Simulation summary

a-InGaZnO4 (cooling rate 3 K/ps), O atom (bonded to 2 In, 1 Ga and 1 Zn; 2.70 Å from the defect) at an O vacancy holding one H (charge -1; as H on metal; the missing O was bonded to 2 Ga and 2 Zn; nearest metals Zn at 1.3 Å, Zn at 1.6 Å, Ga at 2.3 Å, In at 2.8 Å and Ga at 3.2 Å) | DFT-r2SCAN (remark: such values missed their lab check; a learned potential made the glass; it may ionize in a larger cell; metals trap two of the electrons, and in HSE06 such forms are almost never as stable as charge +1) | C_Q (e²qQ/h) of ¹⁷O 3.71 MHz | electric field gradient asymmetry parameter 0.05